{"compound": "MgSiF6", "space_group": "Fm-3m", "method": "DFT (PBEsol)", "static ε_r": 4.4}
{"compound": "RbKO", "space_group": "F-43m", "method": "r2SCAN meta-GGA", "remark": "without LO-TO splitting", "highest phonon wavenumber at q = 0 (without LO–TO splitting) [cm⁻¹]": 196}